At the r²SCAN+rVV10 level, YAg2 (space group I4/mmm) shows a mass density of 8.08 g cm⁻³, an energy above the convex hull of competing phases of -34 meV/atom, a cohesive energy of the solid of 3.87 eV/atom and a N(EF) of 0.38 per eV per atom.
According to r²SCAN+U, monoclinic Ca3Fe12MnO48Ti16 (space group Cm) has a mass density of 4.72 g cm⁻³ and an energy above the convex hull of competing phases of 41 meV/atom.